{"formula": "Nb adatom on Mo(211)", "xc": "r²SCAN+rVV10", "remark": "the slab's magnetism may be an artefact", "distance to the nearest Mo atom (at the easiest hop's saddle) [Å]": 2.41, "height above the clean surface's outermost atom (at the easiest hop's saddle) [Å]": 1.12, "Bader charge (at the easiest hop's saddle) [e]": 0.32, "magnitude of its Hirshfeld spin moment (at the easiest hop's saddle) [μB]": 0.07}